Computed values

Task: estimate the vdW-DF-cx result for TaWTe4 (space group Pm).
Answer: volume 25.2 Å³/atom

Task: estimate the PBEsol result for TcOsAl2 (space group P4/nmm).
Answer: E_form -0.41 eV/atom

Q: What does perturbation theory for the dielectric response (r²SCAN) give for AlS (space group R3m)?
A: The electronic dielectric constant used for the polaron calculation is 5.37.

Q: What does r2SCAN give for Y2TcRuSi2 (space group Pmn21)?
A: The calculated Eg is 0.00 eV.

Q: What does PBEsol give for CaNi2Al3 (space group P6/mmm)?
A: The volume is 15.9 Å³/atom.

Q: What does r²SCAN+rVV10 give for In5Sb (space group C2/m)?
A: The volume is 26.4 Å³/atom.

Task: estimate the r2SCAN result for SnGeOs2S2 (space group Pm).
Answer: calculated minimum direct energy gap 1.06 eV

Task: estimate the r²SCAN with independent particles and HSE06's gap, at long wavelengths result for AgSnF7 (space group Cm).
Answer: long-wavelength birefringence in the independent-particle approximation 0.284 and index of refraction n(λ → ∞) at the independent-particle level 1.66

Task: estimate the a calculation of effective masses (r²SCAN on HSE06's structure, without spin-orbit coupling) result for Sr3PbSe2S2 (space group I4/mmm).
Answer: mh* along the lightest direction 0.17 mₑ, energy separation between the highest and second-highest valence bands at the VBM k-point 1.02 eV, minimum energy separation to the next conduction band for states near the CBM 0.04 eV, closest approach in energy of the top valence band to the next lower band around the VBM 0.94 eV, absolute CBM offset between spin channels 0.00 eV and magnitude of the exchange splitting of the valence band edge 0.00 eV

Q: What does r2SCAN give for Ca2Rh3Bi (space group R-3m)?
A: The volume is 19.8 Å³/atom.

Q: What does linear response in PBEsol give for LaAg3Al2 (space group P6/mmm)?
A: The electron-phonon mass enhancement parameter λ is 0.63.

Task: estimate the HSE06 result for BaNbO2N (space group Pma2).
Answer: E_form -2.33 eV/atom

Task: estimate the r²SCAN+rVV10 result for Zr2SnSb3 (space group Pmc21).
Answer: largest intraband plasma frequency 3.47 eV and plasma frequency ratio (largest/intermediate) 1.1

Q: What does r²SCAN+rVV10 give for Si2H2Te (space group Cmcm)?
A: The E_form is 0.05 eV/atom.

Q: What does r2SCAN give for thallium indium sulfide (space group R-3m)?
A: The crystal density is 6.56 g/cc, the formation energy ΔEcp relative to the most competing phases is -19 meV per atom and the cohesive energy is 3.29 eV/atom.

Q: What does r2SCAN give for LiBeP (space group P4/nmm)?
A: The net magnetic moment μ is 0.00 Bohr magnetons per atom.

Task: estimate the PBEsol, of the electrons alone, at long wavelengths result for LiBiSe2 (space group R-3m).
Answer: index of refraction (n) 3.575 and optical birefringence 0.549

Q: What does r²SCAN, averaged at 300 K give for HgPSe2S (space group P-1)?
A: The average hole effective mass is 0.67 mₑ.

Q: What does isotropic Eliashberg theory in PBEsol give for BaOs2P2 (space group I4/mmm)?
A: The superconducting Tc within the isotropic approximation to Eliashberg theory is 0.0 K.

Q: What does PBEsol give for chalcopyrite CuAlS2 (space group I-42d)?
A: The calculated minimum direct energy gap is 1.73 eV.
As measured, it has a band gap of 3.49 eV (chalcopyrite, direct).

Q: What does r2SCAN give for La2C2I (space group P-1)?
A: The crystal density is 5.87 g/cc, the formation energy ΔEcp relative to the most competing phases is 34 meV per atom, the cohesive energy is 5.74 eV/atom and the DOS at EF is 0.41 per eV per atom.

Q: What does linear response in r²SCAN give for Sr5Al5Si3H2 (space group R3m)?
A: The r2SCAN electron-phonon coupling strength is 0.49.

Q: What does r2SCAN give for Tl2PbSe3 (space group I4/mmm)?
A: The net magnetic moment μ is 0.00 Bohr magnetons per atom.

Task: estimate the r2SCAN result for LiMgF3 (space group Cmcm).
Answer: volume 9.7 Å³/atom